Calculated properties

With HSE06 hybrid DFT, we obtain for a Zr_Sc center in CuPt3Sc3Ge2 [#157] (site fraction 1/9) a ΔE_sub of 0.3 eV.
Calculations on Al substituting for Sn in Zr5SnGe2 [Fmmm] (1 in 4) with PET-MAD-S 1.6 (machine-learned potential) yield a ΔE_sub of 0.8 eV.